## intermetallic Ta₃Au₂ (I4/mmm, #139)
EAM (force field) results
remark: doubtful: it relaxed to a cell whose proportions differ from the given one's by over 8%
lowest Γ-point phonon frequency excluding acoustic modes (imaginary reported as negative): 69.44 cm⁻¹

## Sr4O3 (P-43m)
r²SCAN results
E_f: -2.34 eV/atom

## ZrSnSe₃Te (P3m1, #156)
HSE06 results
near-Fermi-level density of states (DOS, window half-width ≈ 0.2 eV): 0.119 states/eV per atom

## La₂Pb₂SO₃Cl₂ (Pm, #6)
SevenNet-0+D3(BJ) (machine-learned potential) results
average volume per atom: 22.9 Å³ per atom

## NaNCO (R-3)
CAM-B3LYP results
theoretical band gap Eg: 9.26 eV

## Mg5ZnS2Te4 (Cm)
r2SCAN+rVV10 results
average electron effective mass: 0.23 m_0

## Hg₅Se₄Te (R3m, #160), under uniaxial strain of -1.2% in the [0001] direction
PBEsol results
average volume per atom: 29.8 Å³ per atom

## cobalt manganese boride (CoMn₃B₂) (Fmm2, #42)
PBEsol+DMFT results
theoretical band gap Eg: 0.00 eV

## Cu3Sc3SeS5 (P31m)
PBEsol results
E_f: -1.08 eV/atom

## NaBTiO4 (I-4)
RPA@r2SCAN results
E_f: -2.73 eV/atom

## Zn₂GeSiAs₄ (I4̄, #82)
PET-OMAD-S+D3(BJ) (machine-learned potential) results
average volume per atom: 21.2 Å³ per atom

## Hf₂SiGeO₈ (C222, #21)
SevenNet-l3i5+D3(BJ) (machine-learned potential) results
remark: without LO-TO splitting
top zone-centre optical mode: 890 cm⁻¹

## lanthanum scandium sulfide (LaScS₂) (R3̄m, #166)
PBEsol results
electron-phonon resistivity at 300 K: 16.7 uOhm cm

## intermetallic Hf₅Cr (P4/mmm, #123)
PBEsol results
average volume per atom: 19.7 Å³ per atom

## MgScNO (Pmma, #51)
HSE06 results
theoretical band gap Eg: 3.30 eV

## tungsten iridium nickel silicide (WIrNiSi₃) (Pmm2, #25)
SG4 results
near-Fermi-level density of states (DOS, window half-width ≈ 0.4 eV): 0.585 states/eV per atom

## GaB2P3 (P3m1)
HSE06 results
theoretical smallest valence-to-conduction band gap at the same k-point: 2.099 eV

## intermetallic LuNiZn₄ (P6̄m2, #187)
MACE-MPA-0 (machine-learned potential) results
G_VRH: 52.86 GPa
E_VRH: 133.3 GPa
elastic modulus C11: 166.0 GPa
elastic modulus C12: 63.69 GPa
elastic modulus C13: 50.58 GPa
elastic modulus C33: 174.1 GPa

## PdTe2 (P-3m1)
r2SCAN+SOC results
near-Fermi-level density of states (DOS, window half-width ≈ 0.4 eV): 0.473 states/eV per atom

## thallium cadmium bismuth chloride (TlCdBiCl₆) (P312, #149)
r2SCAN+SOC results
average volume per atom: 32.2 Å³ per atom

## LiIn₂PS₂ (I4̄m2, #119)
r²SCAN results
average volume per atom: 23.7 Å³ per atom

## Rb₄HCl₂Br (P2/m, #10), under uniaxial strain of +1% in the [100] direction
evGW@r2SCAN results
theoretical smallest valence-to-conduction band gap at the same k-point: 7.164 eV

## potassium barium bismuth oxide (KBa₂BiO₅) (Immm, #71), (010)-plane biaxial strain: -3%
HLE17 results
theoretical band gap Eg: 2.00 eV

## scandium indium nitride (Sc₃InN₄) (P4/mmm, #123), under uniaxial strain of +1.5% in the [001] direction
r2SCAN+SOC results
theoretical band gap Eg: 0.73 eV